DFT results

| formula | system | functional | remark | core-level Ta 4f7/2 binding energy (from the Fermi level, calibrated to one measured line) [eV] | core-level Ta 4f7/2 binding-energy shift (relative to the substrate's own line) [eV] | initial-state part of the Ta 4f7/2 shift (relative to the substrate's own line) [eV] | final-state (screening) part of the Ta 4f7/2 shift (relative to the substrate's own line) [eV] |
|---|---|---|---|---|---|---|---|
| bare Ta(110) | surface Ta atom (bonded to 10 Ta, and to B and Cl of the adsorbate; 0.1 Å above the adsorbate-free surface's top heavy atom; Ta-Ta 2.77 to 3.38 Å, Ta-adsorbate B 2.59 Å, Ta-adsorbate Cl 2.66 Å) beside reacted BCl3 (split into BCl (on Ta) and 2 × Cl (on Ta)), coverage 0.81 per nm² | r2SCAN ΔSCF on r2SCAN+rVV10 geometries | its lab check passed, but had no case like this; other products may be lower | 22.13 | 0.57 | 0.67 | -0.10 |